First-principles data

compound; case; functional; remark; result
Ru(0001)/rutile-structured SnO2(100) stack; -; r2SCAN+rVV10; the interface didn't stay intact; spacing 1.37 Å
Fd-3m LaPt2(111) on P63/mmc GaSe(0001); -; r2SCAN+rVV10 with HSE06 band edges; this method failed a lab check: a barrier's change between two metals on one substrate; "electron barrier 1.50 eV; hole barrier 0.29 eV"
Ag(001)/rock salt-structured BaO(001) stack; -; r2SCAN+rVV10; this method failed a lab check: a work of adhesion's change between two substrates; "work of separation 0.65 J/m²; work of adhesion (at most twice the metal's surface energy) 0.65 J/m²; contact angle 120 degrees"
Sn(100)/Si-terminated 312 MAX-structured Ti3SiC2(0001) stack; -; r2SCAN+rVV10; -; "work of separation 1.42 J/m²; work of adhesion (at most twice the metal's surface energy) 1.19 J/m²; contact angle 0 degrees; spacing 2.42 Å"
Co(0001) on S-ended Ti2SC(0001) (211 MAX structure); -; r2SCAN+rVV10; -; "work of separation 2.41 J/m²; work of adhesion (at most twice the metal's surface energy) 2.41 J/m²; contact angle 93 degrees; spacing 2.00 Å"
IrSn/AlGaN2(000-1) Schottky contact; -; r2SCAN with HSE06 band edges; this method failed its lab check; "electron barrier 2.00 eV; hole barrier 2.18 eV"
Ba4Sb2O(001) [I4/mmm]/Zr3GeO8(001) [I-42m] stack; -; r2SCAN+rVV10 with HSE06 band edges; -; "valence offset (film less substrate) 4.88 eV; conduction offset (film less substrate) 0.12 eV"
Ni(111) contact to PtSe2 monolayer; -; r2SCAN+rVV10; -; "unrelaxed work of separation 1.661 J/m²; spacing 2.126 Å; work function of the contact 4.975 eV; change of vacuum level on adding the sheet 0.060 eV"
GaN channel with an a-Al0.5B0.5O0.91N0.39 dielectric; -; r2SCAN with hybrid band edges; "a learned potential made the glass; this method failed a lab check: barrier for electrons"; electron barrier 3.331 eV
Pt(111)/HfO2(001) (tetragonal zirconia type) stack; -; r2SCAN+rVV10; -; spacing 2.02 Å
C49-TiSi2 on ZnTe(110); -; r2SCAN with HSE06 band edges; "this method failed a lab check: a barrier's change between two contacts on one III–V crystal; this method failed a lab check: a barrier's change between two nitrides or other such compounds on Si or Ge"; "electron barrier 1.17 eV; hole barrier 0.79 eV"
BiSi on amorphous HfO2; -; r2SCAN with HSE06 band edges; "a learned potential made the glass; doubtful"; hole barrier 3.681 eV
a-SiO2/mostly crystalline HfO2 interface with a 75/25 Nb/Y mixed-oxide layer; -; r2SCAN; a learned potential made the glass; "threshold shift -0.268 V; added thickness 3.158 Å; energy per cation from its crystalline oxide -0.033 eV"
IrGa/α-Ga2O3(11-20) Schottky contact; -; r2SCAN with HSE06 band edges; this method failed its lab check; "electron barrier 0.49 eV; hole barrier 4.14 eV"
C49-TiSi2(021)/Si(110) interface with interstitial Cu; 1.19×10¹⁴ atoms/cm²; r2SCAN; "another sort of site lies lower; the contact is strongly strained; an idealized interface; this method failed its lab check"; "energy relative to the main interface site (as an interstitial, in the interior of Si) 1.94 eV; energy relative to the main interface site (as an interstitial, in the interface) 0.00 eV; energy relative to the main interface site (in place of Si, in the interior of C49-TiSi2) 0.40 eV; energy relative to the main interface site (as an interstitial, in the interior of C49-TiSi2) 1.46 eV"
Cu(100) [Fm-3m]/MgSe2(100) [Pa-3] interface; -; r2SCAN+rVV10; -; "shortest distance across 2.33 Å; interface dipole -0.08 eV"